First-principles data

Co3InC (Pm-3m, cubic) was studied in DFT-r2SCAN, where its net magnetic moment equals 0.60 μB/atom. SrY3In4 (P4/mmm, tetragonal) was studied in DFT-r2SCAN, where its plasma frequency equals 3.82 eV, its rms Fermi velocity equals 5.43 ×10⁵ m/s, its resistivity times mean free path equals 20.4 ×10⁻¹⁶ Ω m², its lowest plasma frequency equals 3.73 eV, its highest plasma frequency equals 3.99 eV and its resistivity times mean free path along best axis equals 19.5 ×10⁻¹⁶ Ω m². Within DFT-r2SCAN, CaYPdAg (F-43m, cubic) is found to have a volume of 22.6 Å³/atom. Within r2SCAN+U+rVV10, KPbFe2Br8 (C2/m, monoclinic) is found to have a nearest neighbours (Fe–Br) of 2.36 Å, a nearest neighbours (Pb–Br) of 2.99 Å and a nearest neighbours (K–Br) of 3.30 Å. NiSb2O6 (P321) was studied in r2SCAN+U, where its electrons per atom (filled shells, Ni 3d) equals 8.2, its band centre from the valence band top (filled shells, Ni 3d) equals -2.22 eV, its electrons per atom (filled shells, Sb 5s) equals 0.7, its band centre from the valence band top (filled shells, Sb 5s) equals -8.91 eV, its electrons per atom (filled shells, Sb 5p) equals 1.1 and its band centre from the valence band top (filled shells, Sb 5p) equals -5.53 eV. Fe4CoIr (C2/m, monoclinic) was studied in DFT-r2SCAN, where its volume equals 12.3 Å³/atom. Within DFT-r2SCAN, Mn2CoB2 (Cmmm, orthorhombic) is found to have a states at the Fermi level of 0.34 per eV per atom. Within r2SCAN+rVV10, Sr2LaSb2 (P-3m1, trigonal) is found to have an interband ε2 (3 eV) of 9.7 and an interband ε2 (5 eV) of 6.3.